We ran HSE06+D3(BJ) on SbCl5 (P21/c) (at 4 GPa) and found that its calculated band gap is 2.9 eV.
When CdZnGeSe4 (I-4) (-4.5% biaxial strain in the (001) plane) is calculated with r2SCAN0, the calculated band gap is 2.7 eV.